DFT results

Q: What does ωB97M-V/SMD//B3LYP-D4 give for the second intermediate in the aqueous cleavage of the Si-As bond of SiH2(OH)-AsH2 (a cluster model of arsenic-doped silicon) by acid hydrolysis with H3O⁺ (3 further explicit waters, etchant at 1 mol/L, associative path; at this point: adduct)?
A: The Si-As Wiberg bond order (bond to the leaving group) is 0.48, the charge of the central Si in Knizia's intrinsic atomic orbital scheme is 1.22 e and the IAO atomic charge on the departing As atom is 0.30 e.